{"formula": "Si", "sg": "Fd-3m, no. 227", "case": "substitutional Bi on the Si site at the interstitial-type Frank partial dislocation, Burgers vector 1/3⟨111⟩, line along ⟨110⟩, fault plane (111), core structure: 5/7 ring, with every atom fourfold, one defect per 15.4 Å of line", "xc": "HSE06 on r²SCAN geometries", "remark": "the same calculation in r2SCAN missed its lab check", "binding energy to the dislocation (positive if they attract, charge +1) [eV]": 0.72}
{"formula": "SiC", "sg": "P63mc, no. 186", "case": "interstitial sodium at the basal 90° Shockley partial with an carbon core, 4H polytype, Burgers vector 1/3⟨1-100⟩, line along ⟨11-20⟩, glide plane (0001), core structure: glide set, with the double-period reconstruction, one defect per 12.3 Å of line", "xc": "dielectric-dependent r²SCAN hybrid on r²SCAN geometries", "remark": "the same calculation in r2SCAN missed its lab check in Si", "binding energy to the dislocation (positive if they attract, charge +1) [eV]": 2.02}
{"formula": "GaAs", "sg": "F-43m, no. 216", "case": "As-site Ga in the core of the 30° As-core Shockley partial, Burgers vector 1/6⟨112⟩, line along ⟨110⟩, glide plane (111), core structure: glide set, with its core atoms paired along the line, one defect per 16.0 Å of line", "xc": "HSE06 on r²SCAN geometries", "remark": "the same calculation in r2SCAN missed its lab check in Si; includes the potential of a charged line, which depends on the cell", "binding energy to the dislocation (positive if they attract, Fermi level 0.12 eV above the valence band) [eV]": 1.37, "binding energy to the dislocation (positive if they attract, Fermi level 0.93 eV above the valence band) [eV]": 1.27}